Simulation summary

[DFT-PBE] ordered Sn0.125Si0.875 (space group Pm), +0.75% biaxial strain in the (100) plane: lowest zone-center optical phonon frequency (negative if imaginary) = 46.73 cm-1
[DFT-PBEsol] ordered InP0.5As0.5 (space group P3m1), +3% biaxial strain in the (0001) plane: lowest zone-center optical phonon frequency (negative if imaginary) = 29.62 cm-1